TaSiC2 (P3m1)
functional: PBEsol
elastic constant C33: 394.0 GPa
elastic constant C44: 68.91 GPa
Poisson's ratio (Hill average): 0.292

Na3Ag2Cl5 (R-3m)
functional: PBE
elastic constant C33: 41.88 GPa
elastic constant C44: 7.11 GPa

AlSnN2Br (I-4m2)
functional: PBEsol
elastic constant C33: 251.1 GPa
elastic constant C44: 60.30 GPa
Poisson's ratio (Hill average): 0.278
longitudinal speed of sound in a polycrystal: 6.114 km/s
transverse speed of sound in a polycrystal: 3.391 km/s
elastic Debye temperature: 451.2 K

Zr5CN4 (I4/mmm)
functional: PBE
elastic constant C33: 509.0 GPa
elastic constant C44: 131.2 GPa

GaAl3N3P (P3m1)
functional: PBE
elastic constant C33: 264.7 GPa
elastic constant C44: 70.57 GPa
Poisson's ratio (Hill average): 0.268
Vickers hardness (empirical estimate): 11.93 GPa
longitudinal speed of sound in a polycrystal: 8.293 km/s
transverse speed of sound in a polycrystal: 4.672 km/s

Y2Sc2InN5 (I4/mmm)
functional: PBEsol
elastic constant C33: 351.2 GPa
elastic constant C44: 105.2 GPa
Poisson's ratio (Hill average): 0.237

KYF4 (R-3m)
functional: PBE
elastic constant C33: 68.69 GPa
elastic constant C44: 25.38 GPa
Poisson's ratio (Hill average): 0.271
longitudinal speed of sound in a polycrystal: 4.953 km/s
transverse speed of sound in a polycrystal: 2.776 km/s
elastic Debye temperature: 361.5 K

TaCo2Al (P4/mmm)
functional: PBEsol
elastic constant C33: 325.2 GPa
elastic constant C44: 125.0 GPa
Poisson's ratio (Hill average): 0.303

WGeSi (I4mm)
functional: PBE
elastic constant C33: 414.3 GPa
elastic constant C44: 163.6 GPa

PbSiGe2 (R3m)
functional: PBE
elastic constant C33: 91.31 GPa
elastic constant C44: 26.21 GPa

ZrTaNb2N4 (P3m1)
functional: PBEsol
elastic constant C33: 651.6 GPa
elastic constant C44: 181.7 GPa

La3TeS2 (I4/mmm)
functional: r2SCAN
elastic constant C33: 176.9 GPa
elastic constant C44: 18.94 GPa
highest zone-centre vibration of the computed cell: 245.0 cm⁻¹
Poisson's ratio (Hill average): 0.290
longitudinal speed of sound in a polycrystal: 4.475 km/s
transverse speed of sound in a polycrystal: 2.433 km/s

ordered W0.5Mo0.5GeSi (P4mm)
functional: PBEsol
elastic constant C33: 445.9 GPa
elastic constant C44: 182.6 GPa
Poisson's ratio (Hill average): 0.177

Si3Ge2Sn (P3m1)
functional: PBEsol
elastic constant C33: 149.7 GPa
elastic constant C44: 39.75 GPa
Poisson's ratio (Hill average): 0.256
Vickers hardness (empirical estimate): 6.318 GPa
longitudinal speed of sound in a polycrystal: 5.537 km/s
transverse speed of sound in a polycrystal: 3.169 km/s

NiPb3P4 (I-42m)
functional: PBE
elastic constant C33: 71.56 GPa
elastic constant C44: 26.64 GPa

Li5Al4 (P-3m1)
functional: PBEsol
elastic constant C33: 106.0 GPa
elastic constant C44: 34.40 GPa